Computed values

- orthorhombic Ba₃P₄(110) covered by cubic Th₃P₄(100): r²SCAN+rVV10 with HSE06 band edges valence offset (film less substrate) 0.431 eV, conduction offset (film less substrate) -0.0929 eV
- B1 CdO(100) covered by cubic CdTe(100): r²SCAN+rVV10 with HSE06 band edges valence offset (film less substrate) 0.880 eV, conduction offset (film less substrate) 1.29 eV
- cubic Si(100) covered by monoclinic Gd₃BiO₃(100): r²SCAN+rVV10 with HSE06 band edges (remark: 4f levels left out) valence offset (film less substrate) 0.910 eV, conduction offset (film less substrate) 0.415 eV
- R-3 MnTiO3(01-12) on Fm-3m Ba2MgWO6(111): r²SCAN+rVV10 with HSE06 band edges valence offset (film less substrate) 1.15 eV, conduction offset (film less substrate) 0.221 eV